α-cristobalite SiO₂(101) slab bearing 4.9 single silanols (≡Si-OH) per square nanometer of surface, band of the O-H stretch of hydrogen-bonded OH bonded to Si (the higher in wavenumber of 2 such; one mode per cell) at the reacting site after the step O-H* + SiMe3(NC4H8) → O-SiMe2(NC4H8)* + CH4, supercell cross-section 1.6 nm²; rev-vdW-DF2 (remark: not checked against measurements; the product may have lower forms); IR band intensity per simulation cell (electric field along the surface normal): 0.9 km/mol
β-phase Si₃N₄ (0001) surface with areal densities of 6.0 NH₂/nm² and 6.0 NH/nm², band of the rock of NH2 bonded to Si (3 modes per cell) at the reacting site before the step N-H* + HfCp(NMe2)3 → N-Hf(C5H5)(NMe2)2* + HNMe2, supercell cross-section 1.5 nm²; r2SCAN+rVV10 (remark: not checked against measurements); IR band intensity per simulation cell (electric field along the surface normal): 4.3 km/mol
Si(100)-2×1 saturated with one NH₂ and one H per dimer (NH₂ groups aligned on one side of the row), band of the rock of NH2 bonded to Si (4 modes per cell) at the reacting site before the step N-H* + MoO2Cl2 → N-MoO2Cl* + HCl, supercell cross-section 1.2 nm²; r2SCAN+rVV10 (remark: not checked against measurements); IR band intensity per simulation cell (electric field along the surface normal): 0.1 km/mol
a-InGaZnO₄ (6.9 OH/nm²), band of the O-H stretch of OH bonded to Al (one mode per cell) at the reacting site after the step O-AlMe(OiPr)* + H2O → O-Al(OH)(OiPr)* + CH4 (earlier: AlMe2(OiPr) monomer binds at O-H and loses Me as CH4), supercell cross-section 1.2 nm²; DFT (PBEsol) (remark: not checked against measurements; one small patch, and a learned potential made the glass; the product may have lower forms); IR band intensity per simulation cell (electric field along the surface normal): 19 km/mol
Ru(0001) (clean), band of the antisymmetric C-H stretch of CH3 bonded to three Ru (2 modes per cell) at the reacting site after the step GaMe3 → GaMe2* + Me*, supercell cross-section 1.0 nm²; rev-vdW-DF2 (remark: not checked against measurements; the product may have lower forms); IR band intensity per simulation cell (electric field along the surface normal): 0.1 km/mol
Mo(110) (clean), band of the C-C stretch of C bonded to three C and Mo (mixed with the bend of CH bonded to two C and three Mo; one mode per cell) at the reacting site after the step Pt(MeCp)Me3 → Pt(MeCp)Me2* + Me*, supercell cross-section 1.1 nm²; r2SCAN+rVV10 (remark: not checked against measurements; other bonds also changed, which the equation doesn't show; the product may have lower forms); IR band intensity per simulation cell (electric field along the surface normal): 0.3 km/mol
clean Ge(001)-2×1, band of the antisymmetric deformation of GeH3 bonded to Ge (2 modes per cell) at the reacting site after the step GeH4(g) → GeH3* + H* (at the two atoms of one dimer (bare Ge and bare Ge)), 2.6 nm² cell; rev-vdW-DF2 (remark: not checked against measurements; the product may have lower forms); IR band intensity per simulation cell (electric field along the surface normal): 2.8 km/mol